Simulation summary

germanium substituting for gallium together with added hydrogen near the amorphous Al2O3/amorphous InGa3Zn2O8 interface, at a depth of 2.1 Å in amorphous InGa3Zn2O8 from interface 1
functional: HSE
remark: one site in one model; one charge is only metastable; the glass itself may hold the carrier; includes a wider rearrangement of the stack; this method missed its lab check
defect level (+2/+1) above EV of a-InGa3Zn2O8: 3.73 eV
defect level (+2/0) above EV of a-InGa3Zn2O8: 2.94 eV